Li2AgBi [F-43m] (+0.5% uniaxial strain along [001]) was studied in WC, where its N(E) within ~0.2 eV of EF equals 0.066 states/eV per atom.

Within PBE+rVV10L, Pb3SiGe4 [P3m1] (+1.5% uniaxial strain along [1-100], other dimensions held) is found to have a N(E) within ~0.2 eV of EF of 0.153 states/eV per atom.

Ti2W2Cu [Cm] (+2% uniaxial strain along [010]) was studied in LDA, where its N(E) within ~0.2 eV of EF equals 1.006 states/eV per atom.

Within r2SCAN+rVV10, KLaIrO4 [I4mm] (+1.5% biaxial strain in the (110) plane) is found to have a N(E) within ~0.2 eV of EF of 0.524 states/eV per atom.

Within PBE, ZrSnS3Se [P3m1] (on the lattice of VSnS3Se) is found to have a N(E) within ~0.2 eV of EF of 0.086 states/eV per atom.

Within PBE, Fe4Co3 [R3] (at 2.5 GPa) is found to have a N(E) within ~0.2 eV of EF of 1.017 states/eV per atom, a spin polarization around the Fermi energy of -55.95 % and a largest on-site spin moment of 2.529 μB.

HfRu2NiSi4 [Pm] was studied in WC, where its N(E) within ~0.2 eV of EF equals 0.328 states/eV per atom.

Within PBE, VNbCN [R3m] (-2.4% biaxial strain in the (0001) plane) is found to have a N(E) within ~0.2 eV of EF of 0.432 states/eV per atom, a Fermi velocity averaged over the Fermi surface of 4.682 10⁵ m/s, a ΔE vs. the undeformed cell of 21.78 meV atom⁻¹ and an avg. in-plane stress (+ = tension) of -14.69 GPa.